Calculated properties

[r²SCAN with HSE06's shift] amorphous Al67Y33 oxynitride with 28% N (remark: a learned potential made the glass): calculated Tauc gap = 4.225 eV, refractive index n at λ = 633 nm = 1.935
[r²SCAN with HSE06's shift] amorphous La89Mg11 oxide (remark: a learned potential made the glass): calculated Tauc gap = 4.818 eV, refractive index n at λ = 633 nm = 2.072
[r²SCAN with HSE06's shift] melt-quenched amorphous In–Si–Te (17 at.% In, 29 at.% Si and 54 at.% Te) (remark: a learned potential made the glass; this method failed a lab check: Tauc gap, between like materials): calculated Tauc gap = 0.857 eV
[r²SCAN with HSE06's shift] a-Hf0.66Al0.2La0.14O1.83 (remark: a learned potential made the glass): calculated Tauc gap = 5.691 eV, refractive index n at λ = 633 nm = 2.017
[r²SCAN with HSE06's shift] amorphous silicon aluminum oxynitride (Si0.63Al0.37O1.388N0.284) (remark: a learned potential made the glass): calculated Tauc gap = 5.792 eV, refractive index n at λ = 633 nm = 1.621
[r²SCAN with HSE06's shift] a-Se0.94Ge0.06 (remark: a learned potential made the glass; this method failed a lab check: Tauc gap, between like materials): calculated Tauc gap = 1.505 eV
[r²SCAN with HSE06's shift] amorphous silicon boron oxynitride (Si0.82B0.18O1.141N0.513) (remark: a learned potential made the glass): calculated Tauc gap = 5.991 eV, refractive index n at λ = 633 nm = 1.628
[r²SCAN with HSE06's shift] a-Hf0.83Al0.17O1.92 (remark: a learned potential made the glass): calculated Tauc gap = 5.514 eV, refractive index n at λ = 633 nm = 2.049
[r²SCAN with HSE06's shift] amorphous hafnium aluminum oxynitride (Hf0.85Al0.15O1.522N0.269) (remark: a learned potential made the glass): calculated Tauc gap = 4.300 eV, refractive index n at λ = 633 nm = 2.154
[r²SCAN with HSE06's shift] a-Hf0.45Al0.33La0.22O1.72 (remark: a learned potential made the glass): calculated Tauc gap = 5.689 eV, refractive index n at λ = 633 nm = 1.966
[r²SCAN with HSE06's shift] a-Hf0.68Ti0.32Ox (remark: a learned potential made the glass): calculated Tauc gap = 4.284 eV, refractive index n at λ = 633 nm = 2.180
[r²SCAN with HSE06's shift] a-Se0.49Ga0.3As0.21 (remark: a learned potential made the glass; this method failed a lab check: Tauc gap, between like materials): calculated Tauc gap = 1.606 eV
[r²SCAN with HSE06's shift] amorphous Si64B24Ca12 oxynitride with 33% N (remark: a learned potential made the glass): calculated Tauc gap = 5.320 eV, refractive index n at λ = 633 nm = 1.658
[r²SCAN with HSE06's shift] a-Te0.72Ge0.13As0.08Se0.07 (remark: a learned potential made the glass; this method failed a lab check: Tauc gap, between like materials): calculated Tauc gap = 0.584 eV
[r²SCAN with HSE06's shift] a-Ta0.54Si0.18Hf0.17Al0.11O2.21 (remark: a learned potential made the glass): calculated Tauc gap = 4.865 eV, refractive index n at λ = 633 nm = 1.940
[r²SCAN with HSE06's shift] amorphous Ta51La34Nb15 oxide (remark: a learned potential made the glass): calculated Tauc gap = 4.589 eV, refractive index n at λ = 633 nm = 2.101
[r²SCAN with HSE06's shift] amorphous aluminum hafnium oxynitride (Al0.59Hf0.41O1.283N0.282) (remark: a learned potential made the glass): calculated Tauc gap = 4.366 eV, refractive index n at λ = 633 nm = 1.985
[r²SCAN with HSE06's shift] a-Te0.62S0.31Sn0.07 (remark: a learned potential made the glass; this method failed a lab check: Tauc gap, between like materials): calculated Tauc gap = 0.694 eV
[r²SCAN with HSE06's shift] amorphous Sb26Ge12Te62 (remark: a learned potential made the glass; this method failed a lab check: Tauc gap, between like materials): calculated Tauc gap = 0.599 eV
[r²SCAN with HSE06's shift] amorphous silicon calcium boron oxynitride (Si0.54Ca0.37B0.09O0.744N0.561) (remark: a learned potential made the glass): calculated Tauc gap = 5.157 eV, refractive index n at λ = 633 nm = 1.803
[r²SCAN with HSE06's shift] a-Si0.66Ge0.34Ox (remark: a learned potential made the glass): calculated Tauc gap = 5.375 eV, refractive index n at λ = 633 nm = 1.527
[r²SCAN with HSE06's shift] amorphous silicon aluminum oxynitride (Si0.72Al0.28O0.989N0.581) (remark: a learned potential made the glass): calculated Tauc gap = 5.369 eV, refractive index n at λ = 633 nm = 1.735
[r²SCAN with HSE06's shift] amorphous silicon aluminum boron oxynitride (Si0.54Al0.26B0.2O0.979N0.527) (remark: a learned potential made the glass): calculated Tauc gap = 5.219 eV, refractive index n at λ = 633 nm = 1.702
[r²SCAN with HSE06's shift] a-Ta0.54Si0.3Al0.08La0.08O2.19 (remark: a learned potential made the glass): calculated Tauc gap = 5.085 eV, refractive index n at λ = 633 nm = 1.859
[r²SCAN with HSE06's shift] a-SnZnInOx (Sn:Zn:In = 65:19:16) (remark: a learned potential made the glass): calculated Tauc gap = 2.167 eV, refractive index n at λ = 633 nm = 2.078
[r²SCAN with HSE06's shift] a-In0.52Ga0.34W0.14O1.71 (remark: a learned potential made the glass): calculated Tauc gap = 3.210 eV, refractive index n at λ = 633 nm = 2.026
[r²SCAN with HSE06's shift] a-Si0.58Al0.32B0.1O1.79 (remark: a learned potential made the glass): calculated Tauc gap = 6.815 eV, refractive index n at λ = 633 nm = 1.512
[r²SCAN with HSE06's shift] amorphous As30S70 (remark: a learned potential made the glass; this method failed a lab check: Tauc gap, between like materials): calculated Tauc gap = 2.206 eV
[r²SCAN with HSE06's shift] amorphous Hf38La31Zr22Ta9 oxide (remark: a learned potential made the glass): calculated Tauc gap = 5.123 eV, refractive index n at λ = 633 nm = 2.082
[r²SCAN with HSE06's shift] a-Te0.38Se0.37Ge0.25 (remark: a learned potential made the glass; this method failed a lab check: Tauc gap, between like materials): calculated Tauc gap = 0.984 eV
[r²SCAN with HSE06's shift] amorphous silicon boron aluminum oxynitride (Si0.39B0.35Al0.26O0.883N0.541) (remark: a learned potential made the glass): calculated Tauc gap = 5.261 eV, refractive index n at λ = 633 nm = 1.706
[r²SCAN with HSE06's shift] a-Hf0.55La0.37Si0.08O1.81 (remark: a learned potential made the glass): calculated Tauc gap = 5.525 eV, refractive index n at λ = 633 nm = 2.028